| formula | space group | system | functional | remark | result | measured |
|---|---|---|---|---|---|---|
| AlAs | - | interstitial O (O_i) | DD-RSH-CAM | a lower state may be missing; this method missed its lab check | transition level above valence band (0/-2) 1.22 eV; transition level below conduction band (0/-2) 1.02 eV | - |
| diamond-cubic Ge | Fd-3m | Sn on Ge's site next to interstitial H, net spin 0 μB at charge +1 and 1 μB at charge 0, in a metastable form at charge 0 | HSE | one charge is never the lowest (negative U); the pair isn't bound at some charges; depends on the cell's size | transition level above valence band (+1/0) 0.72 eV; transition level below conduction band (+1/0) 0.08 eV | - |
| densified a-SiO2 with one extra Mg atom | - | averaged over the lowest-energy site in each cell | r2SCAN+rVV10 on r2SCAN geometries | not checked against measurements; the glass is a bond-switching model | transition level above valence band (+2/0) 3.65 eV | - |
| 3C-SiC | - | Na on the Si site (Na_Si) | DD-RSH-CAM | - | transition level above valence band (0/-1) 1.84 eV; transition level below conduction band (0/-1) 0.60 eV; transition level above valence band (-1/-2) 2.12 eV; transition level below conduction band (-1/-2) 0.32 eV | - |
| Si2ON2 | Cmc21 | Ba on Si's site | r2SCAN with HSE06 band edges | the host's gap may be too narrow; the carriers probably lie mostly on the host's atoms | transition level above valence band (0/-1) 2.00 eV; transition level below conduction band (0/-1) 4.61 eV; transition level above valence band (-1/-2) 3.04 eV; transition level below conduction band (-1/-2) 3.58 eV | - |
| alpha-GeTe | - | Y on the Ge site (Y_Ge) | HSE06 + a hydrogenic model with r2SCAN's band mass | spin-orbit coupling matters here, and is left out; this method missed its lab check | transition level above valence band (+1/0) 0.73 eV; transition level below conduction band (+1/0) 0.00 eV | - |
| monoclinic HfO2 | P21/c | interstitial Rh, net spin 1 μB at charge 0 and 0 μB at charge -1 | HSE | one charge is never the lowest (negative U) | transition level above valence band (0/-1) 4.03 eV; transition level below conduction band (0/-1) 1.69 eV | - |
| B-Ta2O5 | C2/c | interstitial Ru | r2SCAN with HSE06 band edges | a lower state may be missing; less sure for a partly filled d or f shell; a charge may not be stable; the host's gap is unsure | transition level above valence band (+3/+2) 2.20 eV; transition level below conduction band (+3/+2) 2.54 eV | - |
| nitrogen substituting for oxygen in amorphous InGaZnO4 with a low density of 5.24 g/cm³ | - | at the oxygen site bound to zinc at 1.86 and 1.89 Å and to indium at 2.05 Å before defect formation | HSE | a learned potential made the glass; not checked against measurements, and a related check on crystals missed; one site in one model | transition level above valence band (+1/-1) 1.59 eV | - |
| 2H-WSe2 | - | B on the Se site (B_Se) | HSE | - | transition level above valence band (0/-1) 0.24 eV; transition level below conduction band (0/-1) 1.27 eV | - |
| Si | - | Ga–In complex (Ga_Si–In_Si), lowest-energy configuration for each charge state | r²SCAN | the pair may not be bound; one charge would lose its carrier to a band | transition level above valence band (-1/-2) 0.87 eV; pressure coefficient of the transition level's height above the valence band (-1/-2) -3 meV/GPa; pressure coefficient of the transition level's depth below the conduction band (-1/-2) -15 meV/GPa | - |
| wurtzite BeO | P63mc | interstitial Cu (Cu_i) | HSE | a lower state may be missing; the carriers may be the host's own; less sure for a partly filled d or f shell; a charge may not be stable; the host's gap may be too narrow; this method missed its lab check | transition level above valence band (+3/+2) 0.11 eV; transition level below conduction band (+3/+2) 9.46 eV | - |
| rhombohedral YOF | R-3m | interstitial Si | G0W0 from r2SCAN + r2SCAN relaxation energies | a lower state may be missing; the host's gap may be too narrow; not converged with the cell's size; not checked against measurements | transition level above valence band (+2/0) 5.37 eV | - |
| ZnO | - | Li on the Zn site (Li_Zn), lowest-energy configuration for each charge state | r²SCAN | not checked against measurements | transition level above valence band (0/-1) 0.17 eV; pressure coefficient of the transition level's height above the valence band (0/-1) 2 meV/GPa; pressure coefficient of the transition level's depth below the conduction band (0/-1) 8 meV/GPa | ZnO (P63mc): defect level above the valence band = 0.15 eV (for Li, acceptor, shallow state, EPR) |
| beta-Ga2O3 | C2/m | interstitial N (N_i), spin magnetic moments of 0 and 1 μB in charge states +3 and +2, respectively, metastable in charge state +3 | HSE | the same atoms are lower as another defect | transition level above valence band (+3/+2) 1.23 eV; transition level below conduction band (+3/+2) 2.98 eV | - |
| YAl3N4 | Cm | interstitial Ru (Ru_i), ordered phase of the alloy | r2SCAN with HSE06 band edges | a lower state may be missing; less sure for a partly filled d or f shell; an unsure finite-size correction; the host's gap may be too narrow; the guest may have taken a host atom's site | transition level above valence band (+4/+2) 1.11 eV; transition level below conduction band (+4/+2) 2.60 eV | - |
| Co interstitial in a-Al2O3 | - | averaged over the lowest-energy site in each cell | DD-PBE0 on r2SCAN geometries | not checked against measurements; a learned potential made the glass; an electronic state is unsure | transition level above valence band (+3/+2) 1.12 eV | - |
| ordered Hf0.5Zr0.5O2 | P-1 | Bi on the Hf site (Bi_Hf), ordered phase of the alloy | G0W0 from r2SCAN + r2SCAN relaxation energies | spin-orbit coupling matters here, and is left out; the host's gap may be too narrow; not converged with the cell's size; not checked against measurements | transition level above valence band (+1/-1) 1.91 eV | - |
| Sn-substitutional As in freestanding ML 1T-SnS2 | - | - | r2SCAN+rVV10 + spin-orbit coupling | such values missed their lab check | transition level above valence band (0/-1) 1.27 eV; transition level below conduction band (0/-1) 0.69 eV; transition level relative to the vacuum level (0/-1) -5.85 eV | - |
| interstitial O in amorphous In-Ga-Zn oxide (In:Ga:Zn = 2:1:2) | - | mean over sites | HSE | a learned potential made the glass; not checked against measurements, and a related check on crystals missed | transition level above valence band (0/-2) 1.57 eV | - |
| single Al interstitial in low-density amorphous SiO2 | - | averaged over the lowest-energy site in each cell | HSE06 on r2SCAN geometries | not checked against measurements; the glass is a bond-switching model | transition level above valence band (+1/0) 4.90 eV | - |
| zincblende BP | - | interstitial Fe (Fe_i) | DD-RSH-CAM | a lower state may be missing; less sure for a partly filled d or f shell; this method missed its lab check | transition level above valence band (+1/0) 1.14 eV; transition level below conduction band (+1/0) 0.81 eV | - |
| rutile TiO2 | P42/mnm | K on Ti's site | HSE | the host's gap is unsure | transition level above valence band (+1/-1) 0.65 eV; transition level below conduction band (+1/-1) 2.76 eV; transition level above valence band (-1/-3) 1.22 eV; transition level below conduction band (-1/-3) 2.18 eV | - |
| α-quartz SiO2 | P3221 | C on O's site, net spin 1 μB at charge -1 and 0 μB at charge -2 | HISS | this method missed its lab check | transition level above valence band (-1/-2) 6.59 eV; transition level below conduction band (-1/-2) 2.39 eV | - |
| CO substituting for Te in freestanding monolayer 2H-MoTe2 | - | - | rev-vdW-DF2 | such values missed their lab check | transition level above valence band (-1/-2) 1.46 eV; transition level below conduction band (-1/-2) -0.35 eV; transition level relative to the vacuum level (-1/-2) -3.62 eV | - |
| hexagonal La2O3 | P-3m1 | interstitial H next to interstitial O, in its lowest form at each charge | DD-r2SCAN | the same atoms are lower as another defect; the pair may not be bound; not checked against measurements | transition level above valence band (+2/+1) 0.83 eV; pressure coefficient of the transition level's height above the valence band (+2/+1) -18 meV/GPa; pressure coefficient of the transition level's depth below the conduction band (+2/+1) 21 meV/GPa | - |
| interstitial La atom in a-SiC:H with 42% H | - | averaged over the lowest-energy site in each cell | r2SCAN+rVV10 on r2SCAN geometries | not checked against measurements; the glass is a bond-switching model | transition level above valence band (+3/+1) 0.13 eV | - |
| β-Si3N4 | P63/m | nitrogen–silicon divacancy (V_N–V_Si), lowest-energy configuration for each charge state | r²SCAN | not checked against measurements | transition level above valence band (-1/-3) 1.66 eV; pressure coefficient of the transition level's height above the valence band (-1/-3) 20 meV/GPa; pressure coefficient of the transition level's depth below the conduction band (-1/-3) -5 meV/GPa | - |
| rhombohedral Sb2Te3 | - | interstitial Mg (Mg_i) | r2SCAN+rVV10 with HSE06 band edges + a hydrogenic model with r2SCAN's band mass | an unsure finite-size correction; a lower state may be missing; spin-orbit coupling matters here, and is left out; this method missed its lab check | transition level above valence band (+2/+1) 0.43 eV; transition level below conduction band (+2/+1) 0.00 eV; transition level above valence band (+1/0) 0.43 eV; transition level below conduction band (+1/0) 0.00 eV | - |
| cubic Y2O3 | Ia-3 | Mo on the Y site (Mo_Y), substitutional site 8a, coordination number 6 with O ligands, mean bond length at the site 2.28 Å | DD-RSH-CAM | less sure for a partly filled d or f shell; the host's gap may be too wide | transition level above valence band (+3/+2) 2.59 eV; transition level below conduction band (+3/+2) 4.49 eV; transition level above valence band (+2/+1) 3.29 eV; transition level below conduction band (+2/+1) 3.79 eV; transition level above valence band (+1/0) 4.01 eV; transition level below conduction band (+1/0) 3.07 eV | - |
| cubic SrTiO3 | - | Ru on the Sr site (Ru_Sr) | G0W0 from r2SCAN + r2SCAN relaxation energies | less sure for a partly filled d or f shell; the host's gap is unsure; not converged with the cell's size; not checked against measurements | transition level above valence band (+1/0) 2.23 eV | - |
| Ni interstitial in a-Al2O3 | - | averaged over the lowest-energy site in each cell | r²SCAN | not checked against measurements; a learned potential made the glass | transition level above valence band (+2/+1) 2.00 eV; transition level above valence band (+1/0) 3.16 eV; transition level above valence band (0/-1) 4.02 eV | - |